formula; symmetry; case; method; remark; result
intermetallic MgPd₄Zn₂Ga; Cmmm, no. 65; at p = 8 GPa; BEEF-vdW; -; density of states within about 0.4 eV of the Fermi level 0.302 states/eV per atom
nickel vanadium sulfide (NiV₂S₄); C2/m, no. 12; -; MGGAC; doubtful: a missing or small moment may come from starting with too little spin, or none; density of states within about 0.4 eV of the Fermi level 0.626 states/eV per atom
intermetallic Fe₆CoMn₂Ni₃; P4mm, no. 99; -; PBEsol; doubtful; "density of states within about 0.4 eV of the Fermi level 1.124 states/eV per atom; spin polarisation near the Fermi level -16.33 %; largest spin moment on one atom 2.524 μB"
Sr3Sc2ZrO9; P-3m1; -; PBEsol; -; density of states within about 0.4 eV of the Fermi level 0.728 states/eV per atom
iron silicide (FeSi₅); I4/mcm, no. 140; (001)-plane biaxial strain: -3%; HSE06; -; "density of states within about 0.4 eV of the Fermi level 0.348 states/eV per atom; energy relative to the unstrained cell 26.79 meV/atom; mean in-plane stress, positive in tension -11.93 GPa"
Ba₃MnSb₂O₆; P3̄m1, no. 164; at p = 6 GPa; PBEsol; -; "density of states within about 0.4 eV of the Fermi level 0.186 states/eV per atom; spin polarisation near the Fermi level 32.82 %; largest spin moment on one atom 3.830 μB"
intermetallic AgIn₅; I4/mcm, no. 140; -; HSEsol; doubtful; density of states within about 0.4 eV of the Fermi level 0.309 states/eV per atom
iron aluminum silicide (Fe₁₄AlSi); Cmmm, no. 65; -; WC; -; "density of states within about 0.4 eV of the Fermi level 1.003 states/eV per atom; spin polarisation near the Fermi level 14.16 %; largest spin moment on one atom 2.196 μB"